First-principles data

crystal	space group	system	method	result
tetragonal LaNiSi	I4$_1$md, tetragonal	(100) slab, 8.4 Å thick film	DFT (r2SCAN)	density of states within about 0.2 eV of the Fermi level 0.743 states/eV per atom
tetragonal TiV$_4$Si$_3$	I4/mcm, tetragonal	(101) slab, 4.2 Å thick film	DFT (LDA)	density of states within about 0.2 eV of the Fermi level 0.976 states/eV per atom
orthorhombic WMo	Cmmm, orthorhombic	(100) slab, 7.9 Å thick film	vdW-DF-cx	density of states within about 0.2 eV of the Fermi level 1.309 states/eV per atom
tetragonal Ti$_4$CN$_3$	P4/mmm, tetragonal	(110) slab, 10.7 Å thick film	DFT (PBE)	density of states within about 0.2 eV of the Fermi level 0.455 states/eV per atom
HfCoNiSi2	I-4m2	-	AM05	density of states within about 0.2 eV of the Fermi level 0.752 states/eV per atom
Ir	-	(001) slab, 11.5 Å thick film	DFT (r2SCAN)	density of states within about 0.2 eV of the Fermi level 0.892 states/eV per atom
tetragonal TiNiCu	I4mm, tetragonal	(110) slab, 8.7 Å thick film	DFT (LDA)	density of states within about 0.2 eV of the Fermi level 0.585 states/eV per atom
HfTi5N6	C2/m	(100) surface, 4.5 Å film	DFT (PBE)	density of states within about 0.2 eV of the Fermi level 0.463 states/eV per atom
MoReS4	Pm	-	r2SCAN+rVV10	density of states within about 0.2 eV of the Fermi level 0.448 states/eV per atom
HfZr2N3	P-3m1	(10-10) surface, 5.6 Å film	vdW-DF2	density of states within about 0.2 eV of the Fermi level 0.525 states/eV per atom
tetragonal RhCuAl$_4$	I422, tetragonal	(100) slab, 9.0 Å thick film	DFT (PBE)	density of states within about 0.2 eV of the Fermi level 0.400 states/eV per atom
tetragonal LaMn$_2$Si$_2$	I4/mmm, tetragonal	(101) slab, 11.3 Å thick film	DFT (PBE)	density of states within about 0.2 eV of the Fermi level 0.771 states/eV per atom; spin polarisation near the Fermi level -13.62 %; largest spin moment on one atom 2.793 μB
PtNi3Al4	P4/mmm	(110) surface, 10.2 Å film	DFT (LDA)	density of states within about 0.2 eV of the Fermi level 0.421 states/eV per atom
Li$_3$Al$_2$	-	(10-11) film, ≈11-Å-thick layer, film plane {411} in the underlying cubic frame, outermost Li exchanged for Cd	rSCAN	density of states within about 0.2 eV of the Fermi level 0.220 states/eV per atom
Ta$_2$NbP$_3$	-	(10-10) film, ~10 Å slab cut parallel to {11-20} of the hexagonal parent structure, with Zr occupying the outermost Ta sites	DFT (LDA)	density of states within about 0.2 eV of the Fermi level 0.701 states/eV per atom
monoclinic In$_6$Al	C2/m, monoclinic	(100) slab, 5.8 Å thick film	DFT (r2SCAN)	density of states within about 0.2 eV of the Fermi level 0.461 states/eV per atom